First-principles data

The (010) face of monoclinic Pb₃CdSeTe₃ in Cm (slab thickness = 11.0 Å) was studied in HSE06, where its mean NN distance equals 2.875 Å, its film thickness (nucleus to nucleus) equals 9.308 Å and its minimum interatomic distance equals 2.549 Å.